Calculations on L12 Pt3Pb [Pm-3m] with HSE06 hybrid DFT yield a lowest zone-center optical phonon frequency (negative if imaginary) of 84.37 cm-1.